First-principles data

SiC (P63mc), interstitial O at the C core of the basal 30° Shockley partial, 4H polytype, Burgers vector 1/3⟨1-100⟩, line along ⟨11-20⟩, glide plane (0001), core structure: glide set, with its core atoms paired along the line, one defect per 12.3 Å of line
functional: r2SCAN meta-GGA
remark: this method missed its lab check in Si; the core shifts or is rebuilt, so it depends on the defects' spacing
binding energy to the dislocation (positive if they attract, charge 0): 2.75 eV
binding energy to the dislocation (positive if they attract, charge -2): 3.65 eV